DFT results

With ωB97X-D3(BJ), we obtain for the metathesis reaction SiH2I2 + SiH2Cl2 → SiHClI2 + SiH3Cl in the gas phase a length of the new silicon–chlorine bond in the first reaction product of 2.03 Å, a MBO of the newly formed Si–Cl bond in product 1 of 1.21, a Hirshfeld charge of Si in the first product of 0.25 e, a Si–H internuclear separation for the new bond in the second-listed product of 1.48 Å, a Mayer bond order between the newly bonded Si and H atoms in the second product of 0.95 and a Hirshfeld charge of the silicon atom in the second product of 0.34 e.

With ωB97X-D3(BJ), we obtain for the vapor-phase conversion of SiH2Cl2 and SiCl3 into SiH2Cl and SiCl4 by an abstraction mechanism a Si–Cl internuclear separation for the new bond in the second-listed product of 2.02 Å, a Mayer bond order between the newly bonded Si and Cl atoms in the second product of 1.25 and a Hirshfeld charge of the silicon atom in the second product of 0.34 e.

Calculations on the TS for the gas-phase reaction of WCl5 with Si(NH2)(OSiH3)3 to give W(NH2)Cl4 and SiCl(OSiH3)3 (doublet path; second reactant: a molecular model of an amino group on oxide; surface modeled: silicon oxynitride) with ωB97X-D3(BJ) yield a Si···Cl separation in the nascent bond of 2.13 Å and a Si–Cl Mayer bond order (forming bond) of 0.84.

Calculations on the TS for the gas-phase reaction of SiCl3(CH2CH2CH3) with Si(OSiH3)3 to give SiCl2(CH2CH2CH3) and SiCl(OSiH3)3 (doublet path; second reactant: a molecular model of an E′ centre, which is a threefold Si with an unpaired electron; surface modeled: silica) with ωB97X-D3(BJ) yield a Si-Cl distance (breaking bond) of 2.52 Å, a MBO(Si–Cl) for the breaking bond of 0.45, a Si···Cl separation in the nascent bond of 2.39 Å and a Si–Cl Mayer bond order (forming bond) of 0.56.

With ωB97X-D3(BJ), we obtain for the metathesis reaction SiBr4 + SiH2Cl2 → SiBr3Cl + SiH2BrCl in the gas phase a length of the new silicon–chlorine bond in the first reaction product of 2.02 Å, a MBO of the newly formed Si–Cl bond in product 1 of 1.26, a Hirshfeld charge of Si in the first product of 0.28 e, a Si–Br internuclear separation for the new bond in the second-listed product of 2.20 Å, a Mayer bond order between the newly bonded Si and Br atoms in the second product of 1.18 and a Hirshfeld charge of the silicon atom in the second product of 0.33 e.

With B3LYP-D4/C-PCM, we obtain for the first transition state in the aqueous cleavage of the Si-Cl bond of Si(OSiH3)3-Cl (a cluster model of SiO2 with leftover Cl) by acid hydrolysis with H3O⁺ (3 further explicit waters, etchant at 1 mol/L, associative path; at this point: Si-O forms) a Si–Cl_LG distance (LG: leaving group) of 2.169 Å, an imaginary frequency magnitude of 127 1/cm, an interatomic distance r(Si-O) for the developing bond of 2.280 Å and an attack angle relative to the bond to the leaving group of 178 deg.

With B3LYP-D4/C-PCM, we obtain for aqueous Si(SiH3)3-Cl (before any attack on the bond shown by the dash) a Si–Cl_LG distance (LG: leaving group) of 2.128 Å.

With B3LYP-D4/C-PCM, we obtain for the first transition state in the aqueous cleavage of the Si-Cl bond of Si(OSiH3)(OH)2-Cl (a cluster model of SiO2 with leftover Cl) by HF (3 further explicit waters, etchant at 1 mol/L, associative path; at this point: Si-F forms and 2 H transfers) a Si–Cl_LG distance (LG: leaving group) of 2.130 Å, an imaginary frequency magnitude of 213 1/cm, an interatomic distance r(Si-F) for the developing bond of 2.254 Å and an attack angle relative to the bond to the leaving group of 176 deg.

Calculations on the gas-phase reaction SiCl3(CH2CH2CH3) + Si(NH2)(OSiH3)3 → SiCl2(NH2)(CH2CH2CH3) + SiCl(OSiH3)3 (second reactant: a molecular model of an amino group on oxide; surface modeled: silicon oxynitride) with ωB97X-D3(BJ) yield a d(Si-Cl) for the reacting bond of reactant 1 of 2.04 Å, a BO_Mayer(Si–Cl) of the reacting bond in reactant 1 of 1.20, a Hirshfeld atomic charge on silicon in reactant 1 of 0.36 e, a second reactant's reacting Si–N bond length of 1.70 Å, a MBO of the reacting Si–N bond in reactant 2 of 1.31 and a Hirshfeld charge of the reacting Si atom in the second reactant of 0.58 e.

With B3LYP-D4/C-PCM, we obtain for the intermediate in the aqueous cleavage of the Si-Cl bond of SiH3-Cl by HF2⁻ (3 further explicit waters, etchant at 1 mol/L, associative path; at this point: adduct) a Si–Cl_LG distance (LG: leaving group) of 2.709 Å, a d(Si–F) of the new bond of 1.700 Å and a ∠(new ligand–central atom–leaving group) of 178 deg.

Calculations on the first transition state in the aqueous cleavage of the Si-Cl bond of SiCl3-Cl by OH⁻ (3 further explicit waters, etchant at 1 mol/L, associative path; at this point: Si-O forms and H transfer) with B3LYP-D4/C-PCM yield a Si–Cl_LG distance (LG: leaving group) of 2.092 Å, an imaginary frequency magnitude of 114 1/cm, an interatomic distance r(Si-O) for the developing bond of 2.623 Å and an attack angle relative to the bond to the leaving group of 178 deg.

With ωB97X-D3(BJ), we obtain for gaseous SiCl(OH)2 (name: chlorodihydroxosilicon) a silicon–chlorine distance of 2.076 Å, a center-to-ligand Si-O separation of 1.636 Å, an angle between the Si–Cl and Si–O bonds of 111 deg and an O–Si–O angle of 104 deg.